the asymmetric 44.4° grain boundary (1 -11 5)/(-1 -1 1) (Σ21) in fluorite CoSi2; PBEsol + Landauer transport (remark: the same calculation in r2SCAN missed its lab check on pure metals' clean boundaries; a form of nearly equal energy has another resistance); areal resistance 3.06 fΩ m²; mean reflection coefficient for electrons arriving from the (1 -11 5) grain 71.2 %; mean reflection coefficient for electrons arriving from the (-1 -1 1) grain 71.9 %; ballistic Landauer conductance per unit area 0.2342 ×10¹⁵ S/m²